Simulation summary

* La6WO12 [R-3], at 300 K: DFT (r2SCAN) frequency at 50% cumulative lattice thermal conductivity 53 cm⁻¹, frequency at 90% cumulative lattice thermal conductivity 133 cm⁻¹